Within r2SCAN+rVV10, the band of the Si-O stretch of OH bonded to Si (mixed with the bend of OH bonded to Si; motion of the slab's own bonds; 6 modes per cell) at the reacting site before the step O-H* + Mo(NtBu)2(NMe2)2 → O-Mo(NtBu)2(NMe2)* + HNMe2 on α-cristobalite SiO₂(101) with a single-silanol density of 4.9 nm⁻² (cell area 1.6 nm²) (remark: not checked against measurements) is found to have an IR intensity per cell from the dynamic dipole normal to the surface of 480 km/mol.